crystal	symmetry	system	theory	remark	²⁵Mg Fermi contact term a_iso [MHz]	axial component b of the ²⁵Mg hyperfine tensor (A∥ = A_iso + 2b) [MHz]
alpha-quartz SiO2	P3221	Mg on Si's site next to N on O's site, charge -1, spin 1, about C1 symmetry, nucleus: Mg with 3 O at 1.84 to 1.86 Å and 1 N at 2.12 Å, part of the defect, 2.12 Å from the atom with the most spin	DD-PBE0 on HSE06 geometries	the isotropic part lacks core polarization	1.34	-0.41
MgO	Fm-3m	interstitial O, charge -1, spin 1/2, about D3d symmetry, nucleus: Mg with 6 O at 1.85 to 2.25 Å, 1.85 Å from the atom with the most spin, mean of 6 alike	DD-PBE0 on HSE06 geometries	this charge is never the stable one; the isotropic part lacks core polarization	3.17	-0.23